According to HSE06 on r²SCAN geometries (VASP), Si on Ga's site at the antiphase boundary on (110) in GaAs (F-43m) (after sliding sideways from the ideal structure, charge +1, relative to its site in the bulk) (remark: not checked against measurements; the reference site may not be converged) has a relative energy of the site adjacent to 1 Ga and 3 As atoms at a distance of 0.9 Å from the middle of the fault of -0.215 eV and a relative energy of the site adjacent to 4 arsenic atoms at a distance of 3.0 Å from the middle of the fault of 0.074 eV.

According to HSE06 on r²SCAN geometries (VASP), Te on Si's site at the double Shockley stacking fault (6,2) on (0001) in SiC (P63mc) (4H polytype, Zhdanov numbers counted towards the Si face, charge 0, relative to its hexagonal site in the bulk) (remark: not checked against measurements; the charge may not stay on the guest; a lower structure may be missing) has a site energy at 0.9 Å from the fault center toward the anion face (cubic stacking) of -0.394 eV and a relative energy of the site with local cubic stacking 1.6 Å from the fault midplane on the cation-face side of -0.365 eV.

According to HSE06 on r²SCAN geometries (VASP), the P vacancy at the intrinsic stacking fault on (111) in GaP (gallium monophosphide) (F-43m) (charge state +1, relative to its bulk site on the lower-energy side of the polar fault) (remark: not checked against measurements; a lower structure may be missing; uncertain by about 0.005 eV from the potential step across the fault) has a site energy at 0.4 Å from the fault center toward the anion face (hexagonal stacking) of -0.079 eV and a relative energy of the site with local hexagonal stacking 2.8 Å from the fault midplane on the cation-face side of -0.015 eV.

At the PBEsol on rescaled r²SCAN geometries (VASP) level, V on Ge's site at the intrinsic stacking fault on (111) in Ge (Fd-3m) (charge +1, relative to its site in the bulk) (remark: not checked against measurements; the charge may not stay on the guest) shows a site energy at 0.4 Å from the fault center (hexagonal stacking) of -0.029 eV, a site energy at 2.9 Å from the fault center (hexagonal stacking) of -0.012 eV and a relative energy of the site with local cubic stacking at a distance of 3.7 Å from the middle of the fault of -0.037 eV.